Simulation summary

Crystal; Symmetry; System; Theory; out-of-plane strain ε_⊥ for the (0001) orientation [%]
Ca₂AsPS₆; R3, no. 146; under biaxial strain of +1% in the (0001) plane; HSE06+D3; -0.372